Calculated properties

Within PET-MAD-S 1.6 (machine-learned potential), RbBiSeTe (R3m) is found to have a lowest ω$_{opt}$(Γ) (< 0 if imaginary) of 47.74 1/cm, an average κ$_{L}$ at 300 K of 1.069 W/m-K, a lattice contribution to the thermal conductivity normal to the c axis at 300 K of 1.155 W/m-K, a c-axis κ$_{lat}$ at 300 K of 0.897 W/m-K and a mean phonon thermal conductivity κ$_{ph}$ at 300 K, excluding phonon-isotope scattering of 1.071 W/m-K.
Y$_{3}$Au$_{2}$Ga (P4/mmm, #123) was studied in LDA, where its calculated electronic band gap equals 0.00 eV.
Within GGA-PBEsol, HfTiVN$_{3}$ (P3m1, #156) (biaxial ε$_{∥}$ = +1.6%, (0001) plane) (remark: without LO-TO splitting) is found to have a highest-frequency Γ mode without LO–TO splitting of 577 1/cm.
Within SevenNet-l3i5 (machine-learned potential), ZnLuNO (Pmma, #51) is found to have a lowest ω$_{opt}$(Γ) (< 0 if imaginary) of -35.50 1/cm.
SrZn2In (F-43m) (on the lattice of SrMg2In) was studied in HISS (remark: without LO-TO splitting), where its highest-frequency Γ mode without LO–TO splitting equals 129 1/cm.
CaSn2Sb (P4/mmm) (-3% biaxial strain in the (001) plane) was studied in PET-OMat-S (machine-learned potential) (remark: without LO-TO splitting), where its highest-frequency Γ mode without LO–TO splitting equals 172 1/cm.
Within r²SCAN, MgP$_{2}$ (Pna2$_{1}$, #33) is found to have a calculated direct band gap of 1.800 eV.
Within vdW-DF-cx, PbSiC (Imm2, #44) is found to have an electronic density of states near the Fermi level (within about 0.2 eV) of 0.342 states/eV per atom.
Within vdW-DF-cx, K$_{2}$RbBiF$_{6}$ (R3, #146) is found to have an E$_{form}$ of -2.92 eV per atom.
Sn$_{2}$OFBr (Cmme, #67) was studied in GGA-PBEsol (remark: without LO-TO splitting), where its highest-frequency Γ mode without LO–TO splitting equals 417 1/cm.
Ti3Ru2PtFe3Al3 (Imm2) was studied in GGA-PBEsol, where its crystallographic density D$_{x}$ equals 8.420 g/cm^3, its mean NN distance equals 2.530 angstrom, its a equals 4.189 angstrom, its b-axis lattice constant equals 12.55 angstrom, its cell parameter along the c axis equals 5.920 angstrom and its mean separation ⟨d⟩ between ruthenium and its 8 closest neighbors equals 2.546 angstrom.
V$_{2}$MoAl (P4$_{2}$/mmc, #131) was studied in GGA-PBEsol, where its electronic density of states near the Fermi level (within about 0.2 eV) equals 1.320 states/eV per atom, its arithmetic mean of the Voigt and Reuss shear moduli equals 60.38 GPa, its Young's modulus (Voigt–Reuss–Hill average) equals 164.2 GPa, its stiffness matrix element C11 equals 331.0 GPa, its stiffness matrix element C12 equals 119.9 GPa and its stiffness matrix element C13 equals 140.8 GPa.
Within LDA, NbPt2Ni (I-4m2) is found to have an electronic density of states near the Fermi level (within about 0.2 eV) of 0.511 states/eV per atom and a Fermi-surface average of v$_{F}$ of 4.206 10⁵ m/s.
AuInSn (Pmn2$_{1}$, #31) was studied in r²SCAN, where its a equals 3.425 angstrom, its b-axis lattice constant equals 6.604 angstrom, its cell parameter along the c axis equals 6.539 angstrom, its crystallographic density D$_{x}$ equals 9.666 g/cm^3 and its mean NN distance equals 2.779 angstrom.
Within r²SCAN, Ti3TaIn2 (P4/mmm) (at 5 GPa) (remark: without LO-TO splitting) is found to have a highest-frequency Γ mode without LO–TO splitting of 263 1/cm.
Within r²SCAN, Ca$_{2}$RhNiZn (Imm2, #44) (P = 9 GPa) is found to have a maximum first-shell bond length around calcium of 3.411 angstrom and a (V − V$_{0}$)/V$_{0}$ of -9.536 %.